Task: estimate the r²SCAN result for GaMnLa3S7 (P63).
Answer: mean vibrational wavenumber of the La sublattice 104 cm^-1, mean vibrational wavenumber of the Mn sublattice 142 cm^-1, mean vibrational wavenumber of the Ga sublattice 186 cm^-1 and mean vibrational wavenumber of the S sublattice 226 cm^-1

Q: What does r²SCAN give for NiSrOS (P4/nmm)?
A: The mean vibrational wavenumber of the Sr sublattice is 120 cm^-1, the mean vibrational wavenumber of the Ni sublattice is 185 cm^-1, the mean vibrational wavenumber of the O sublattice is 307 cm^-1 and the mean vibrational wavenumber of the S sublattice is 246 cm^-1.

Task: estimate the r²SCAN result for Cu3YS3 (R-3).
Answer: mean vibrational wavenumber of the Y sublattice 146 cm^-1, mean vibrational wavenumber of the Cu sublattice 104 cm^-1 and mean vibrational wavenumber of the S sublattice 257 cm^-1

Task: estimate the r²SCAN result for copper molybdate-III.
Answer: mean vibrational wavenumber of the Cu sublattice 198 cm^-1, mean vibrational wavenumber of the Mo sublattice 273 cm^-1 and mean vibrational wavenumber of the O sublattice 457 cm^-1